compound  symmetry  functional  Au-site bond length averaged over the 10 nearest neighbours [Å]
AuSn2  C2/m, #12  GGA-PBEsol  3.024